Calculated properties

crystal; system; theory; remark; ¹⁷O QCC (C_Q) [MHz]
InGaZnO4 in the amorphous state; "O atom (bonded to 2 In, 1 Ga and 1 Zn; 2.81 Å from the defect) at an O vacancy holding two H (charge +2; as one H on metal and a hydroxyl; the missing O was bonded to 2 In and 1 Zn; nearest metals In at 2.0 Å, In at 2.3 Å, Zn at 2.7 Å, Ga at 3.4 Å and Ga at 3.6 Å)"; LAK on r2SCAN geometries; "such values missed their lab check; a learned potential made the glass; the structure isn't a minimum in HSE06"; 2.85